crystal; case; theory; shortest N_ads–Mo_surf bond distance [Å]
atomic N adsorbed on clean Mo(110); coverage 0.89 per nm²; vdW-DF2; 1.99